DFT results

Calculations on LiMg2Ga (Fm-3m, #225) with PBE+D3 yield a calculated band gap of 0.00 eV.

Calculations on cubic HfO2 (Fm-3m) with GW (G0W0@PBE) yield a calculated band gap of 5.17 eV. Experimentally, HfO2 (monoclinic, P21/c) has a band gap of 6.0 eV (approximate).

With HSE06, we obtain for Cu2HOI (Pnma, #62) (under 16 GPa pressure) (remark: doubtful: the step to a band edge, which was taken from another method's bands, may not hold here) a calculated band gap of 1.54 eV.

Calculations on a 2D sheet of indium monosulfide with WC yield a calculated band gap of 2.03 eV.